Calculated properties

| formula | space group | case | method | remark | work function [eV] |
|---|---|---|---|---|---|
| cubic AgAuYCa | F-43m, no. 216 | (110) surface plane, 10.1 Å film | r2SCAN meta-GGA | - | 3.05 |
| ScFeCo2Sb2 | Pmn21 | (100) surface, 8.3 Å film | BEEF-vdW | - | 4.35 |
| rhombohedral Ga<sub>2</sub>IrBa | R-3m, no. 166 | (11-20) surface plane, 12.8 Å film | r2SCAN+SOC | - | 3.12 |
| orthorhombic Al<sub>2</sub>CuNi<sub>2</sub>Ti | Amm2, no. 38 | (010) surface plane, 8.5 Å film | DFT (PBEsol) | - | 4.53 |
| B20 CrGe | P2<sub>1</sub>3, no. 198 | (001) surface plane, 4.7 Å film | DFT (PBEsol) | - | 4.54 |
| trigonal Zn<sub>2</sub>LaSrSi<sub>2</sub> | P-3m1, no. 164 | (11-20) surface plane, 6.3 Å film | DFT (PBEsol) | - | 3.68 |
| tetragonal PdCa<sub>3</sub>Ba | I4mm, no. 107 | (100) surface plane, 5.7 Å film | DFT (PBEsol) | - | 1.45 |
| tetragonal Ta<sub>5</sub>Ti<sub>2</sub> | I4/mmm, no. 139 | (100) surface plane, 8.2 Å film | DFT (PBEsol) | - | 3.74 |
| SrNiCu2 | R-3m | (10-10) surface, 4.7 Å film | r2SCAN+rVV10 | - | 3.20 |
| hexagonal Al<sub>3</sub>Ga<sub>2</sub>RuSc<sub>3</sub> | P-62m, no. 189 | (10-10) surface plane, 17.2 Å film | HSE06 hybrid DFT | - | 3.64 |
| tetragonal MoW<sub>2</sub>Ta<sub>3</sub> | P4/mmm, no. 123 | (110) surface plane, 4.5 Å film | SCAN+rVV10 | - | 4.72 |
| hexagonal Ir<sub>3</sub>RuLa<sub>2</sub> | P6<sub>3</sub>/mmc, no. 194 | (10-10) surface plane, 9.4 Å film | r2SCAN meta-GGA | - | 2.70 |
| tetragonal Zr<sub>5</sub>Te<sub>4</sub> | I4/m, no. 87 | (001) surface plane, 7.6 Å film | DFT (PBEsol) | - | 3.66 |
| rhombohedral SnPb<sub>4</sub>Se<sub>4</sub>Te | R-3m, no. 166 | (11-20) surface plane, 6.5 Å film | DFT (PBEsol) | - | 4.08 |
| Ca2NiCuSn4 | Amm2 | (110) surface, 7.8 Å film | r2SCAN+rVV10 | - | 3.96 |
| MnCo3Al4 | P4/mmm | (110) surface, 4.0 Å film | HSE06 hybrid DFT | doubtful | 4.29 |